Calculated properties

| Crystal | System | Theory | Remark | Energy of the segregated solute minus that at its most stable site in bulk W [eV] |
|---|---|---|---|---|
| F diffusion along the coincidence interface of W(001) with TiN(001) | 8:9 coincidence cell, rotation angle 45°, TiN strained by -0.2% and -0.2% | RPBE | the same calculation in r2SCAN missed its lab check; an idealized interface | -4.84 |
| B diffusion along the Σ11 (113)[1-10] symmetric tilt grain boundary in bcc W | - | RPBE | the same calculation in r2SCAN missed its lab check | -4.12 |